Relaxed structures from a DFT study of a free-standing (100) film of 6 cation layers cut from polar orthorhombic (Pca21) ZrO2; polar axis c, 1×2 cell, bare, doped with 1 Mg for Zr and 1 O vacancy per 51 Å² cell

They can include metastable forms, forms that only their symmetry keeps from distorting, and reference structures, such as a clean host or a free molecule. Many lattices were held, and may come from another functional. Learned potentials proposed many of the starting structures, and made any amorphous part.

A film (1 Mg, 47 O and 23 Zr atoms), relaxed in r2SCAN+rVV10:
71
Lattice="5.0622 0 0 0 10.1693 0 0 0 29.3" pbc="T T F"
O 2.518 2.445 6.976
O 2.521 7.534 6.978
O 0.034 0.044 7.136
O 0.034 5.13 7.133
Zr 1.321 3.728 7.911
Zr 1.322 8.814 7.913
Zr 3.782 1.241 8.056
Zr 3.783 6.325 8.056
O 4.893 2.765 8.787
O 4.898 7.847 8.792
O 2.462 5.009 8.997
O 2.462 10.094 9.002
O 2.453 2.478 9.581
O 2.457 7.562 9.584
O 4.871 0.289 9.856
O 4.871 5.372 9.853
Zr 3.765 3.742 10.521
Zr 3.767 8.827 10.523
Zr 1.344 1.214 10.782
Zr 1.339 6.301 10.781
O 0.3 2.905 11.433
O 0.303 7.995 11.436
O 2.693 5.024 11.768
O 2.699 10.109 11.773
O 2.708 2.486 12.172
O 2.709 7.572 12.178
O 0.312 0.391 12.55
O 0.304 5.475 12.542
Zr 1.362 3.745 13.164
Zr 1.368 8.829 13.17
Zr 3.755 1.212 13.452
Zr 3.748 6.292 13.453
O 4.787 2.957 14.069
O 4.798 8.033 14.074
O 2.399 5.028 14.459
O 2.408 10.113 14.464
O 2.394 2.49 14.795
O 2.405 7.57 14.812
O 4.795 0.414 15.208
O 4.789 5.505 15.199
Zr 3.748 3.753 15.811
Zr 3.772 8.829 15.815
Zr 1.368 1.205 16.098
Zr 1.339 6.306 16.116
O 0.321 2.94 16.711
O 0.35 8.062 16.73
O 2.694 5.041 17.098
O 2.73 10.131 17.105
O 2.744 2.493 17.444
O 2.755 7.6 17.489
O 0.266 5.439 17.822
O 0.349 0.431 17.879
Zr 1.35 3.71 18.446
Zr 1.462 8.937 18.474
Zr 3.721 6.234 18.736
Zr 3.751 1.244 18.817
O 5.029 7.859 19.417
O 4.846 2.896 19.478
O 2.282 5.093 19.649
O 2.629 10.011 19.741
O 2.36 2.515 20.138
O 2.571 7.551 20.243
O 4.974 0.313 20.515
O 4.687 5.437 20.521
Zr 4.095 8.797 20.938
Mg 0.758 1.921 21.054
Zr 3.519 3.896 21.237
Zr 1.253 6.334 21.259
O 0.204 7.818 22.172
O 4.708 2.863 22.269
O 2.281 5.088 22.324

A film (1 Mg, 47 O and 23 Zr atoms), relaxed in r2SCAN+rVV10:
71
Lattice="5.0622 0 0 0 10.1693 0 0 0 29.3" pbc="T T F"
O 2.473 2.483 6.99
O 2.481 7.58 7.006
O 5.055 5.171 7.144
O 5.049 0.076 7.151
Zr 1.278 3.77 7.924
Zr 1.277 8.857 7.938
Zr 3.736 1.28 8.068
Zr 3.745 6.365 8.074
O 4.854 2.796 8.798
O 4.866 7.876 8.826
O 2.429 5.047 9.003
O 2.422 10.134 9.023
O 2.413 2.515 9.594
O 2.423 7.6 9.618
O 4.836 0.317 9.869
O 4.842 5.396 9.859
Zr 3.727 3.777 10.535
Zr 3.731 8.866 10.552
Zr 1.307 1.248 10.795
Zr 1.295 6.336 10.799
O 0.26 2.93 11.447
O 0.248 8.014 11.48
O 2.646 5.059 11.766
O 2.654 10.142 11.792
O 2.673 2.519 12.183
O 2.662 7.608 12.224
O 0.253 5.491 12.549
O 0.261 0.409 12.564
Zr 1.326 3.778 13.174
Zr 1.321 8.861 13.204
Zr 3.708 1.237 13.467
Zr 3.724 6.331 13.479
O 4.76 2.966 14.095
O 4.786 8.042 14.144
O 2.386 5.06 14.447
O 2.358 10.144 14.479
O 2.341 2.528 14.791
O 2.386 7.597 14.879
O 4.741 0.411 15.228
O 4.783 5.525 15.215
Zr 3.695 3.81 15.801
Zr 3.742 8.834 15.891
Zr 1.315 1.217 16.073
Zr 1.289 6.38 16.184
O 0.17 2.874 16.777
O 0.302 8.087 16.844
O 2.688 0.005 17.101
O 2.638 5.087 17.1
O 2.63 2.556 17.373
O 2.72 7.641 17.609
O 0.196 5.398 17.824
O 0.374 0.449 17.899
Zr 1.289 3.737 18.455
Zr 3.731 1.34 18.605
Zr 1.462 9.049 18.68
Zr 3.708 6.255 18.79
O 4.868 2.773 19.499
O 0.098 7.676 19.514
O 2.308 5.057 19.656
O 3.049 9.965 19.664
O 2.344 2.456 20.029
O 2.672 7.505 20.4
O 4.747 5.262 20.538
O 0.558 10.046 20.495
Mg 0.806 1.718 20.982
Zr 4.266 8.706 21.011
Zr 3.547 3.731 21.208
Zr 1.298 6.208 21.294
O 4.588 2.477 22.177
O 2.273 4.863 22.31
O 0.209 7.603 22.275

A film (1 Mg, 47 O and 23 Zr atoms), relaxed in r2SCAN+rVV10:
71
Lattice="5.0622 0 0 0 10.1693 0 0 0 29.4" pbc="T T F"
O 3.282 2.795 6.983
O 0.606 0.151 7.062
O 3.133 7.783 7.168
O 0.568 5.301 7.282
Zr 4.469 1.476 7.985
Zr 2.013 3.995 7.955
Zr 1.89 9.09 8.036
Zr 4.379 6.555 8.225
O 0.799 2.696 8.768
O 3.089 0.288 8.929
O 0.588 7.908 9.028
O 2.931 5.375 9.145
O 3.251 2.825 9.627
O 0.519 0.32 9.712
O 3.08 7.937 9.782
O 0.292 5.514 9.996
Zr 1.852 1.648 10.538
Zr 1.743 6.766 10.735
Zr 4.31 9.294 10.712
Zr 4.128 4.212 10.894
O 0.56 2.91 11.463
O 2.87 0.236 11.651
O 0.355 7.884 11.706
O 2.613 5.27 11.892
O 2.985 2.733 12.254
O 0.247 0.162 12.385
O 2.773 7.766 12.473
O 5.023 5.085 12.723
Zr 1.494 3.788 13.257
Zr 3.903 1.255 13.384
Zr 1.321 8.89 13.399
Zr 3.72 6.334 13.652
O 0.279 2.49 14.166
O 2.546 0.095 14.368
O 0.02 7.7 14.423
O 2.255 5.197 14.611
O 2.714 2.636 14.893
O 5.046 0.083 14.998
O 2.502 7.735 15.093
O 4.678 5.364 15.417
Zr 1.279 1.468 15.849
Zr 3.739 9.108 16.033
Zr 1.129 6.587 16.095
Zr 3.483 4.02 16.282
O 4.98 2.676 16.816
O 2.305 0.024 16.973
O 4.802 7.708 17.071
O 1.898 5.032 17.272
O 2.35 2.494 17.528
O 4.765 10.157 17.714
O 2.123 7.515 17.858
O 4.248 4.767 18.162
Zr 0.863 3.536 18.597
Zr 3.308 1.058 18.678
Zr 0.685 8.689 18.759
Zr 2.913 6.02 19.071
O 4.69 2.31 19.579
O 2.082 9.95 19.624
O 4.384 7.414 19.722
O 1.321 5.049 19.902
O 2.164 2.407 20.156
O 4.598 9.974 20.379
O 1.814 7.519 20.563
O 3.776 5.156 20.914
Mg 3.669 3.244 21.093
Zr 0.864 1.195 21.221
Zr 0.201 6.396 21.262
Zr 3.148 8.894 21.338
O 2.092 0.016 22.32
O 4.896 2.373 22.273
O 4.348 7.684 22.417

A film (1 Mg, 47 O and 23 Zr atoms), relaxed in r2SCAN+rVV10:
71
Lattice="5.0622 0 0 0 10.1693 0 0 0 29.3" pbc="T T F"
O 2.519 2.409 6.978
O 2.485 7.451 6.979
O 5.059 5.035 7.141
O 0.017 10.145 7.077
Zr 1.303 3.665 7.926
Zr 1.287 8.755 7.894
Zr 3.782 1.171 8.024
Zr 3.754 6.255 8.053
O 4.922 2.651 8.838
O 4.879 7.762 8.778
O 2.468 10.03 8.929
O 2.442 4.948 9.014
O 2.457 2.417 9.584
O 2.435 7.5 9.592
O 4.894 0.162 9.774
O 4.867 5.28 9.856
Zr 3.739 3.686 10.542
Zr 3.751 8.767 10.511
Zr 1.286 1.169 10.735
Zr 1.324 6.234 10.784
O 0.253 7.88 11.442
O 0.224 2.798 11.507
O 2.638 10.063 11.673
O 2.662 4.966 11.784
O 2.658 2.451 12.177
O 2.683 7.511 12.2
O 0.222 0.251 12.441
O 0.262 5.38 12.557
Zr 1.32 8.766 13.15
Zr 1.345 3.703 13.198
Zr 3.744 1.156 13.377
Zr 3.75 6.253 13.489
O 4.801 7.926 14.118
O 4.856 2.793 14.184
O 2.391 10.091 14.311
O 2.423 4.981 14.501
O 2.384 2.461 14.78
O 2.367 7.545 14.833
O 4.783 0.284 15.084
O 4.856 5.347 15.239
Zr 3.729 3.661 15.833
Zr 3.686 8.842 15.812
Zr 1.249 1.224 16.018
Zr 1.363 6.255 16.16
O 0.168 2.789 16.943
O 0.001 7.731 16.851
O 2.41 10.023 16.874
O 2.855 5.047 17.173
O 2.723 2.433 17.412
O 2.521 7.643 17.474
O 0.059 0.245 17.663
O 0.549 5.482 17.989
Mg 1.477 3.771 18.17
Zr 3.947 6.473 18.407
Zr 1.381 9.086 18.518
Zr 4.095 1.642 18.713
O 4.895 7.994 19.446
O 2.681 0.238 19.457
O 0.494 2.894 19.633
O 2.307 7.879 20.206
O 0.133 0.285 20.286
O 4.1 5.631 20.268
O 3.088 2.686 20.386
Zr 0.749 6.787 21.006
Zr 3.747 9.179 21.037
Zr 1.618 1.424 21.143
Zr 4.653 3.807 21.211
O 1.154 5.018 21.705
O 2.65 0.131 22.196
O 4.829 7.948 22.183
O 0.39 2.401 22.322

A film (1 Mg, 47 O and 23 Zr atoms), relaxed in r2SCAN+rVV10:
71
Lattice="5.0622 0 0 0 10.1693 0 0 0 29.2" pbc="T T F"
O 0.003 0.006 7.016
O 2.535 2.56 7.026
O 2.517 7.607 7.033
O 5.046 5.077 7.081
Zr 3.802 1.277 7.959
Zr 1.273 3.806 7.995
Zr 3.775 6.353 8.006
Zr 1.259 8.895 7.964
O 0.007 2.535 8.919
O 5.042 7.639 8.913
O 2.542 10.165 8.883
O 2.499 5.096 8.964
O 0.008 0.004 9.631
O 2.532 2.552 9.634
O 2.503 7.641 9.645
O 5.025 5.099 9.719
Zr 1.24 1.304 10.616
Zr 1.242 6.38 10.646
Zr 3.779 8.927 10.595
Zr 3.746 3.825 10.668
O 2.559 0.066 11.591
O 5.035 2.554 11.626
O 4.986 7.616 11.615
O 2.507 5.125 11.682
O 0.019 0.008 12.225
O 2.51 2.587 12.214
O 2.462 7.664 12.219
O 5.05 5.103 12.372
Zr 3.756 1.27 13.188
Zr 3.738 6.445 13.229
Zr 1.274 3.849 13.329
Zr 1.222 8.911 13.295
O 5.01 7.64 14.249
O 2.622 10.082 14.234
O 5.027 2.515 14.262
O 2.721 5.006 14.343
O 2.501 2.455 14.748
O 2.535 7.574 14.849
O 0.075 10.138 14.863
O 0.299 4.91 15.103
Zr 3.828 3.632 15.786
Zr 3.841 8.852 15.834
Zr 1.288 1.257 15.905
Zr 1.56 6.185 16.055
O 0.183 7.623 16.847
O 2.527 10.118 16.831
O 0.058 2.548 16.938
O 3.179 5.188 16.956
O 2.588 2.554 17.327
O 0.001 0.038 17.529
O 2.727 7.675 17.479
O 0.782 5.368 17.874
Zr 4.199 6.434 18.314
Mg 1.227 3.533 18.391
Zr 1.403 8.948 18.413
Zr 3.833 1.411 18.485
O 2.435 0.194 19.426
O 4.859 2.822 19.548
O 4.979 7.945 19.472
O 2.345 2.829 20.072
O 4.526 5.52 20.208
O 2.335 7.835 20.219
O 4.868 0.325 20.283
Zr 1.065 1.604 21.123
Zr 3.678 3.927 21.088
Zr 0.873 6.751 21.107
Zr 3.546 9.223 21.112
O 2.122 5.23 21.633
O 2.333 0.333 22.063
O 4.891 2.787 22.184
O 4.785 7.976 22.153

A film (1 Mg, 47 O and 23 Zr atoms), relaxed in r2SCAN+rVV10:
71
Lattice="5.0622 0 0 0 10.1693 0 0 0 29.2" pbc="T T F"
O 2.455 2.534 7.029
O 5 5.098 7.019
O 2.472 7.65 7.027
O 4.985 0.002 7.078
Zr 3.712 1.28 7.999
Zr 1.196 3.82 7.965
Zr 3.738 6.37 7.963
Zr 1.209 8.9 7.994
O 4.982 2.559 8.91
O 2.478 5.088 8.888
O 5.009 7.626 8.919
O 2.445 0.016 8.96
O 2.447 2.558 9.641
O 5.011 5.091 9.633
O 2.475 7.64 9.634
O 4.976 0.011 9.717
Zr 1.197 1.286 10.644
Zr 3.729 3.833 10.597
Zr 1.193 6.379 10.615
Zr 3.703 8.899 10.666
O 4.941 2.525 11.611
O 2.514 5.147 11.595
O 4.993 7.632 11.625
O 2.47 0.038 11.679
O 2.42 2.577 12.214
O 5.039 5.085 12.225
O 2.471 7.667 12.213
O 5.017 0.015 12.373
Zr 3.696 1.354 13.222
Zr 3.715 6.348 13.187
Zr 1.181 3.82 13.295
Zr 1.239 8.928 13.33
O 4.967 2.549 14.243
O 2.581 4.99 14.236
O 4.993 7.588 14.257
O 2.694 10.08 14.343
O 2.468 7.529 14.747
O 2.495 2.478 14.845
O 0.036 5.042 14.863
O 0.274 9.977 15.107
Zr 3.811 3.746 15.832
Zr 3.802 8.698 15.785
Zr 1.263 6.32 15.902
Zr 1.537 1.081 16.057
O 0.155 2.518 16.843
O 2.5 5.014 16.831
O 0.032 7.614 16.935
O 3.154 0.084 16.957
O 2.563 7.619 17.325
O 2.7 2.571 17.477
O 5.037 5.103 17.528
O 0.759 0.266 17.876
Zr 4.175 1.331 18.314
Zr 1.377 3.846 18.413
Mg 1.202 8.598 18.388
Zr 3.808 6.476 18.483
O 2.411 5.259 19.426
O 4.956 2.841 19.471
O 4.836 7.886 19.545
O 2.322 7.893 20.07
O 4.502 0.415 20.207
O 2.313 2.729 20.217
O 4.846 5.388 20.28
Zr 0.852 1.643 21.105
Zr 3.524 4.117 21.111
Zr 1.044 6.666 21.121
Zr 3.656 8.99 21.086
O 2.099 0.124 21.633
O 2.311 5.396 22.062
O 4.763 2.87 22.151
O 4.868 7.849 22.181

A film (1 Mg, 47 O and 23 Zr atoms), relaxed in r2SCAN+rVV10:
71
Lattice="5.0622 0 0 0 10.1693 0 0 0 29.2" pbc="T T F"
O 2.519 2.431 6.99
O 2.528 7.531 6.994
O 0.041 5.129 7.148
O 0.037 0.038 7.167
Zr 1.325 3.72 7.92
Zr 1.327 8.804 7.934
Zr 3.781 1.235 8.081
Zr 3.788 6.319 8.074
O 4.888 2.768 8.794
O 4.898 7.846 8.814
O 2.465 5 9.008
O 2.46 10.086 9.035
O 2.452 2.469 9.594
O 2.455 7.555 9.597
O 4.864 0.297 9.896
O 4.867 5.374 9.871
Zr 3.768 3.732 10.534
Zr 3.761 8.821 10.545
Zr 1.357 1.205 10.81
Zr 1.34 6.295 10.798
O 0.32 2.912 11.435
O 0.305 8 11.46
O 2.694 5.015 11.779
O 2.705 10.096 11.817
O 2.728 2.473 12.181
O 2.709 7.566 12.183
O 0.329 0.409 12.595
O 0.308 5.478 12.556
Zr 1.369 3.727 13.169
Zr 1.363 8.823 13.187
Zr 3.766 1.215 13.5
Zr 3.753 6.29 13.462
O 4.777 2.972 14.069
O 4.775 8.052 14.096
O 2.38 5.035 14.462
O 2.403 10.111 14.534
O 2.382 2.489 14.789
O 2.356 7.582 14.789
O 4.763 5.511 15.208
O 4.792 0.445 15.286
Zr 3.74 3.724 15.828
Zr 3.704 8.862 15.815
Zr 1.36 6.253 16.075
Zr 1.432 1.209 16.197
O 0.319 2.946 16.741
O 0.271 8.024 16.776
O 2.697 5.038 17.072
O 2.798 10.074 17.256
O 2.737 2.518 17.421
O 2.683 7.562 17.394
O 0.28 5.471 17.826
O 0.509 0.462 17.947
Zr 1.269 8.835 18.347
Mg 3.929 1.401 18.539
Zr 1.373 3.734 18.454
Zr 3.745 6.326 18.672
O 4.904 2.895 19.517
O 4.868 7.927 19.49
O 2.337 5.193 19.616
O 2.366 7.838 20.062
O 2.316 2.645 20.192
O 4.479 0.378 20.265
O 4.716 5.455 20.495
Zr 0.796 1.616 21.065
Zr 3.684 8.994 21.128
Zr 3.498 4.011 21.189
Zr 1.106 6.571 21.202
O 2.056 0.052 21.558
O 4.743 2.787 22.21
O 2.262 5.289 22.196
O 4.945 7.852 22.18

A film (1 Mg, 47 O and 23 Zr atoms), relaxed in r2SCAN+rVV10:
71
Lattice="5.0622 0 0 0 10.1693 0 0 0 29.2" pbc="T T F"
O 4.989 0.341 6.98
O 2.404 2.776 6.985
O 0.005 5.489 7.1
O 2.612 7.982 7.346
Zr 1.224 4.127 7.944
Zr 3.698 1.585 7.958
Zr 1.209 9.331 7.966
Zr 3.854 6.662 8.228
O 4.88 2.973 8.719
O 2.604 0.175 9.046
O 2.499 5.309 9.01
O 0.221 7.943 8.987
O 0.1 0.366 9.592
O 2.502 2.713 9.603
O 5.022 5.369 9.708
O 3.02 7.579 10.227
Zr 3.83 3.924 10.568
Zr 1.355 6.434 10.709
Zr 4.191 9.162 10.723
Zr 1.506 1.312 10.773
O 0.315 2.941 11.358
O 0.609 8.051 11.582
O 2.713 5.261 11.806
O 2.711 10.118 11.8
O 2.705 2.571 12.173
O 0.146 0.384 12.264
O 0.242 5.433 12.382
Zr 1.289 3.77 13.138
Mg 1.121 9.035 13.281
Zr 3.671 1.147 13.428
Zr 3.787 6.246 13.515
O 4.545 8.062 13.892
O 4.77 2.907 14.012
O 2.368 4.969 14.452
O 2.304 10.104 14.455
O 2.283 7.482 14.645
O 2.367 2.445 14.77
O 4.749 0.353 15.08
O 4.787 5.427 15.08
Zr 3.632 8.787 15.665
Zr 3.695 3.673 15.776
Zr 1.322 1.132 16.028
Zr 1.351 6.263 16.04
O 0.239 7.989 16.585
O 0.27 2.892 16.653
O 2.692 4.992 17.038
O 2.672 10.069 17.042
O 2.653 2.439 17.435
O 2.626 7.513 17.387
O 0.257 5.41 17.748
O 0.254 0.332 17.758
Zr 1.277 3.704 18.415
Zr 1.269 8.797 18.38
Zr 3.699 1.13 18.68
Zr 3.706 6.227 18.665
O 4.815 2.773 19.339
O 4.793 7.882 19.303
O 2.403 4.956 19.616
O 2.377 10.036 19.617
O 2.412 2.396 20.205
O 2.401 7.48 20.178
O 4.82 0.171 20.409
O 4.845 5.248 20.387
Zr 3.733 3.72 21.133
Zr 3.716 8.803 21.125
Zr 1.264 1.116 21.285
Zr 1.275 6.2 21.278
O 5.039 7.606 22.034
O 5.048 2.53 22.059
O 2.476 4.928 22.219
O 2.457 10 22.22

A film (1 Mg, 47 O and 23 Zr atoms), relaxed in r2SCAN+rVV10:
71
Lattice="5.0622 0 0 0 10.1693 0 0 0 29.2" pbc="T T F"
O 2.523 2.472 6.985
O 2.499 7.529 7.001
O 0.03 0.05 7.118
O 0.014 5.131 7.179
Zr 1.318 3.734 7.939
Zr 1.304 8.824 7.925
Zr 3.786 1.248 8.049
Zr 3.757 6.331 8.09
O 4.901 2.76 8.827
O 4.879 7.85 8.81
O 2.441 5.015 9.05
O 2.472 10.102 8.977
O 2.454 2.487 9.583
O 2.431 7.574 9.608
O 4.891 0.267 9.814
O 4.845 5.389 9.904
Zr 3.77 8.831 10.525
Zr 3.746 3.747 10.554
Zr 1.322 1.226 10.766
Zr 1.314 6.315 10.827
O 0.283 2.904 11.467
O 0.288 7.988 11.481
O 2.688 10.136 11.732
O 2.676 5.041 11.849
O 2.705 2.515 12.156
O 2.74 7.607 12.177
O 0.269 0.342 12.482
O 0.278 5.484 12.598
Zr 1.373 3.772 13.171
Zr 1.398 8.847 13.177
Zr 3.749 1.189 13.414
Zr 3.681 6.31 13.525
O 4.768 2.972 14.072
O 5.044 7.815 14.269
O 2.387 0.014 14.387
O 2.263 5.065 14.618
O 2.363 2.509 14.744
O 2.507 7.674 14.744
O 4.83 0.452 15.112
O 4.606 5.459 15.243
Zr 3.799 3.662 15.714
Mg 3.776 8.994 15.696
Zr 1.082 6.692 15.833
Zr 1.362 1.164 16.043
O 0.284 2.887 16.752
O 5.049 7.994 16.973
O 2.718 10.09 17.044
O 2.719 2.642 17.386
O 2.479 7.325 17.424
O 0.469 5.456 17.573
O 0.326 0.38 17.808
Zr 1.467 8.89 18.384
Zr 1.289 3.819 18.456
Zr 4.061 6.589 18.514
Zr 3.772 1.25 18.607
O 2.941 4.953 18.957
O 4.956 2.753 19.428
O 2.45 0.065 19.621
O 0.1 7.914 19.609
O 2.628 7.685 20.123
O 2.443 2.664 20.154
O 0.162 5.313 20.176
O 4.841 0.337 20.453
Zr 3.818 4.002 20.934
Zr 1.211 1.459 21.235
Zr 1.187 6.683 21.189
Zr 3.691 9.103 21.238
O 2.572 5.327 21.815
O 5.036 2.829 22.053
O 2.387 0.12 22.215
O 4.985 7.858 22.207

A film (1 Mg, 47 O and 23 Zr atoms), relaxed in r2SCAN+rVV10:
71
Lattice="5.0622 0 0 0 10.1693 0 0 0 29.2" pbc="T T F"
O 4.888 0.466 6.984
O 4.875 5.497 6.991
O 2.316 7.935 7.03
O 2.44 2.944 7.283
Zr 1.057 9.321 7.86
Zr 1.082 4.31 7.962
Zr 3.601 6.744 8.004
Zr 3.695 1.642 8.145
O 4.869 8.079 8.736
O 2.361 0.273 8.94
O 0.037 2.928 8.936
O 2.521 5.275 9.049
O 4.909 0.327 9.568
O 0.003 5.486 9.605
O 2.506 7.8 9.697
O 2.844 2.538 10.139
Zr 3.979 4.122 10.647
Zr 3.783 9.131 10.611
Zr 1.224 1.341 10.651
Zr 1.379 6.498 10.772
O 0.113 7.972 11.436
O 0.454 2.989 11.555
O 2.507 0.178 11.736
O 2.504 5.055 11.786
O 0.009 0.267 12.156
O 4.992 5.427 12.243
O 2.507 7.709 12.292
Zr 1.101 9.052 13.199
Mg 3.711 1.003 13.366
Zr 0.8 3.915 13.406
Zr 3.533 6.358 13.414
O 4.166 2.877 13.791
O 4.875 7.726 14.126
O 2.223 5.108 14.406
O 2.386 10.138 14.421
O 1.785 2.599 14.739
O 4.935 0.014 14.803
O 4.798 5.079 14.934
O 2.379 7.558 14.914
Zr 3.399 3.604 15.645
Zr 3.684 8.841 15.762
Zr 1.199 1.044 15.962
Zr 1.195 6.237 16.019
O 4.657 2.294 16.515
O 4.848 7.533 16.767
O 2.626 5.038 16.975
O 2.612 10.101 17.01
O 2.268 2.484 17.393
O 0.132 0.024 17.606
O 2.344 7.544 17.55
O 0.188 5.174 17.659
Zr 3.798 1.394 18.341
Zr 3.854 6.475 18.432
Zr 1.468 3.964 18.641
Zr 1.441 9.009 18.67
O 5.036 2.681 19.251
O 0.029 7.717 19.424
O 2.857 0.015 19.579
O 2.873 5.096 19.6
O 2.619 2.55 20.156
O 2.648 7.639 20.274
O 0.411 4.98 20.374
O 0.403 10.066 20.376
Zr 4.092 3.697 21.096
Zr 4.122 8.774 21.172
Zr 1.68 1.115 21.264
Zr 1.653 6.208 21.31
O 0.248 2.39 22
O 0.262 7.478 22.115
O 2.907 4.938 22.205
O 2.921 10.061 22.216
